Simulation summary

compound  symmetry  method  total magnetic moment per atom [Bohr magnetons per atom]
ordered Mg0.25Zn0.75S  #215  r²SCAN+rVV10  0.00